## wurtzite gallium(III) nitride, vacancy–H defect pair (V(Ga)–Hᵢ), charge +1, spin 3/2, about Cs symmetry, nucleus: Ga with 4 N at 1.93 to 1.95 Å, 1.95 Å from the atom with the most spin, mean of 2 alike
PBEsol on HSE06 geometries results
remark: a state with opposed spins is lower; the ground state is unsure; the isotropic part lacks core polarization
A_iso(⁶⁹Ga): -28.0 MHz
⁶⁹Ga anisotropic hyperfine parameter b (A∥ = a + 2b): 1.00 MHz